Compound, Symmetry, Case, Theory, Remark, Magnetic moment per atom [μ_B/atom]
Pd5CoCu4Bi2, Cm, -, r²SCAN, -, 0.18
MnTe2, "Cmce, No. 64", "(001) biaxial strain, ε = +1.6%", LDA, -, 0.77
Ni2Au, "P-3m1, No. 164", using the Rh2Au cell parameters, r2SCAN+SOC, doubtful, 0.50
Mn3Fe2Pd, "P3m1, No. 156", using the Mn3Fe2Ni cell parameters, revTPSS, "doubtful: a control may not isolate what it is meant to, or may not be quite as described", 2.41